R-3m SrCN2(01-12) on P42/mnm GeO2(110), fit 2; r2SCAN+rVV10; work of separation W_sep 1.06 J m⁻²; smallest cross-interface atomic separation 1.89 angstrom; dipole potential step across the interface -2.64 eV
cubic CdSe(110)/cubic Tm2O3(110); r2SCAN+rVV10; work of separation W_sep 0.700 J m⁻²; smallest cross-interface atomic separation 2.21 angstrom; dipole potential step across the interface 1.73 eV
orthorhombic Ag2BaSnS4(001)/orthorhombic Ca2Sn(100); r2SCAN+rVV10; work of separation W_sep 1.16 J m⁻²; smallest cross-interface atomic separation 2.60 angstrom; dipole potential step across the interface 2.44 eV
hexagonal Zr(0001)/rhombohedral NaLuS2(10-14); r2SCAN+rVV10 with HSE06 band edges (remark: this method failed a lab check: a barrier's change between two metals on one substrate); n-type Schottky barrier height 0.301 eV; p-type Schottky barrier height 2.95 eV
tetragonal LaOF(101)/hexagonal MoTe2(0001); r2SCAN+rVV10; work of separation W_sep 0.330 J m⁻²; smallest cross-interface atomic separation 3.15 angstrom; dipole potential step across the interface -0.0996 eV
Bi2Se3/WSTe bilayer; r2SCAN+rVV10 (remark: unreliable, as it has next to no gap); interlayer binding energy 16.5 meV/Å^2; interlayer distance 3.61 angstrom; interlayer dipole step 0.523 eV
In0.5Ga0.5P/GaAs heterojunction, strained to GaAs (001); HSE06 + spin-orbit coupling; conduction band offset (GaAs relative to In0.5Ga0.5P) -0.174 eV; valence band offset (In0.5Ga0.5P relative to GaAs) -0.439 eV; calculated energy gap of In0.5Ga0.5P 1.92 eV; calculated energy gap of GaAs 1.30 eV; vs observed: the interface of GaAs with In0.5Ga0.5P: conduction band offset 0.19 eV (In0.5Ga0.5P's edge is the higher), valence band offset 0.29 eV (GaAs's edge is the higher)
trigonal Ta2C(0001)/tetragonal CaMoO4(101); r2SCAN+rVV10 with HSE06 band edges (remark: this method failed a lab check: a barrier's change between two metals on one substrate); n-type Schottky barrier height 0.417 eV; p-type Schottky barrier height 4.40 eV
Nb(110) on Sc2O3(110) (bixbyite structure); r2SCAN+rVV10 with HSE06 band edges; n-type Schottky barrier height 1.53 eV
hexagonal LaBr3(10-11) deposited on rock-salt MgO(100); r2SCAN+rVV10 with HSE06 band edges; valence band offset (LaBr3 relative to MgO) -1.33 eV; conduction band offset (LaBr3 relative to MgO) -3.62 eV
ML PtSe2/VSe2 interface; r2SCAN+rVV10; unrelaxed W_sep 0.292 J m⁻²; interlayer distance 3.34 angstrom; work function Φ of the contact 5.21 eV; vacuum level shift on adding the 2D layer -0.0829 eV
Mn2Co3Si [P-3m1, No. 164]; DFT-r2SCAN; D_calc 7.87 g/cc; formation energy ΔEcp relative to the most competing phases 24 meV per atom; E_coh 4.57 eV per atom; density of states at the Fermi energy 0.23 per eV per atom
cubic HfN(100)/tetragonal Rb2HgO2(001), fit 2; r2SCAN+rVV10 with HSE06 band edges (remark: this method failed a lab check: a barrier's change between two metals on one substrate); n-type Schottky barrier height 0.764 eV; p-type Schottky barrier height 2.63 eV
cubic TiN(100)/cubic CdS(100); r2SCAN+rVV10 with HSE06 band edges (remark: this method failed a lab check: a barrier's change between two metals on one substrate); n-type Schottky barrier height -0.236 eV; p-type Schottky barrier height 2.35 eV
Ti2CS [P63/mmc, No. 194]; DFT-r2SCAN; D_calc 4.66 g/cc; formation energy ΔEcp relative to the most competing phases -55 meV per atom; E_coh 6.41 eV per atom; density of states at the Fermi energy 0.24 per eV per atom; vs observed: density 4.62 g/cm³ (211 MAX phase)
fcc Au(100)/tetragonal Mo2B(211); r2SCAN+rVV10; work of separation W_sep 3.20 J m⁻²; smallest cross-interface atomic separation 2.16 angstrom; work function difference (Au minus Mo2B) 0.384 eV
hexagonal Sc5Si3(0001)/fluorite-type NiSi2(111); r2SCAN+rVV10; work of separation W_sep 2.70 J m⁻²; smallest cross-interface atomic separation 2.53 angstrom; work function difference (Sc5Si3 minus NiSi2) -2.09 eV
Ge0.875Sn0.125/Si0.03125Ge0.875Sn0.09375 heterojunction, strained to Ge0.9Sn0.1 (001); HSE06 + spin-orbit coupling; conduction band offset (Si0.03125Ge0.875Sn0.09375 relative to Ge0.875Sn0.125) 0.0813 eV; valence band offset (Ge0.875Sn0.125 relative to Si0.03125Ge0.875Sn0.09375) 0.0693 eV; calculated energy gap of Ge0.875Sn0.125 0.280 eV; calculated energy gap of Si0.03125Ge0.875Sn0.09375 0.431 eV
cubic Mo3Ga(110)/hexagonal WN(0001); r2SCAN+rVV10; work of separation W_sep 6.53 J m⁻²; smallest cross-interface atomic separation 2.46 angstrom; work function difference (Mo3Ga minus WN) -1.41 eV
fcc Au(111)/trigonal CdAs2O6(10-10); r2SCAN+rVV10 (remark: this method failed a lab check: work of separation); work of separation W_sep 0.515 J m⁻²
rock-salt LiF(100) deposited on monoclinic Gd3BiO3(20-1), fit 2; r2SCAN+rVV10 with HSE06 band edges (remark: 4f levels left out); valence band offset (LiF relative to Gd3BiO3) -8.61 eV; conduction band offset (LiF relative to Gd3BiO3) 2.62 eV
cubic InP(100)/orthorhombic KAuO2(010); r2SCAN+rVV10; work of separation W_sep 0.605 J m⁻²; smallest cross-interface atomic separation 2.32 angstrom; dipole potential step across the interface 3.09 eV
cubic SrS(100)/rhombohedral NaLuS2(10-14); r2SCAN+rVV10; work of separation W_sep 0.432 J m⁻²; smallest cross-interface atomic separation 2.93 angstrom; dipole potential step across the interface -0.758 eV
pyrite-type CuS2(100)/cubic BaZrO3(100); r2SCAN+rVV10 with HSE06 band edges (remark: this method failed a lab check: a barrier's change between two metals on one substrate); n-type Schottky barrier height 3.56 eV; p-type Schottky barrier height 1.12 eV
In2Se3-tet/MoS2 bilayer; r2SCAN+rVV10; interlayer binding energy 14.6 meV/Å^2; interlayer distance 3.46 angstrom; interlayer dipole step -0.0439 eV
fcc Cu(110)/cubic BP(110); r2SCAN+rVV10 (remark: this method failed a lab check: work of separation); work of separation W_sep 2.35 J m⁻²
monolayer WSi2N4 on Ag(110); r2SCAN+rVV10 with HSE06 band edges (remark: this method failed a lab check: a barrier's change between two contacts, against spectra); n-type Schottky barrier height 0.525 eV; p-type Schottky barrier height 2.17 eV
ML BiOI/HfTe2 interface; r2SCAN+rVV10; unrelaxed W_sep 0.215 J m⁻²; interlayer distance 3.70 angstrom; work function Φ of the contact 4.87 eV; vacuum level shift on adding the 2D layer -0.0641 eV
I41/amd Sn(110) on I4/mmm Rb2HgO2(001); r2SCAN+rVV10; smallest cross-interface atomic separation 2.12 angstrom; dipole potential step across the interface 2.80 eV
cubic Bi2Sn2O7(110)/cubic InAs(110); r2SCAN+rVV10; work of separation W_sep 0.433 J m⁻²; smallest cross-interface atomic separation 1.84 angstrom; dipole potential step across the interface 0.401 eV
GaS/In2Se3-oct bilayer; HSE06 with r2SCAN's spin-orbit shift; calculated energy gap of In2Se3-oct 1.50 eV; calculated energy gap of GaS 3.30 eV
RuSi2 [Cmce, No. 64], (1 0 1)-oriented surface; DFT-r2SCAN; surface energy per unit area 1.67 J m⁻²